Calculated properties

At the ωB97M-V//ωB97X-D3(BJ) level, gaseous RhH(CO)3 (name: tricarbonylhydridorhodium) shows a Rh 4d share of the orbital emptied by vertical ionization of 80 %, a Rh 5s share of the orbital emptied by vertical ionization of 14 % and a root-mean-square radius of the orbital emptied by vertical ionization of 1.2 Å.
At the ωB97M-V//ωB97X-D3(BJ) level, gaseous Rh(Me-amd)(CO) (name: carbonyl(N,N'-dimethylacetamidinato)rhodium) shows a Rh 4d share of the orbital emptied by vertical ionization of 64 %, a N 2p share of the orbital emptied by vertical ionization of 25 %, a Rh 5s share of the orbital emptied by vertical ionization of 4 % and a root-mean-square radius of the orbital emptied by vertical ionization of 1.6 Å.
At the ωB97M-V//ωB97X-D3(BJ) level, gaseous RhH3 (name: rhodium trihydride) shows a Rh 4d share of the orbital emptied by vertical ionization of 100 % and a root-mean-square radius of the orbital emptied by vertical ionization of 1.0 Å.